When N_Si–H near the SiO2-on-Si(001) interface, model 3 (Si side of interface 1, d = 3.9 Å) is calculated with DFT (r2SCAN) (remark: one site in one model; this method missed its lab check), the d(Si-H), q = 0 is 1.484 Å, the ωe of the Si-H stretch, charge state 0 is 2215 1/cm, the anharmonic Si–H stretch-mode frequency at charge state 0 is 2143 1/cm, the harmonic Si–deuterium stretch wavenumber, q = 0 is 1593 1/cm and the anharmonic fundamental Si–²H stretch wavenumber, charge state 0 is 1556 1/cm.

We ran DFT (r2SCAN) on V_O with 2 added H near the a-La2O3/a-SiO2 interface (6.0 Å into the a-SiO2 from interface 1) (remark: one site in one model; this method missed its lab check) and found that its d(Si-H), q = 0 is 1.463 Å, its ωe of the Si-H stretch, charge state 0 is 2326 1/cm, its anharmonic Si–H stretch-mode frequency at charge state 0 is 2262 1/cm, its harmonic Si–deuterium stretch wavenumber, q = 0 is 1674 1/cm and its anharmonic fundamental Si–²H stretch wavenumber, charge state 0 is 1640 1/cm.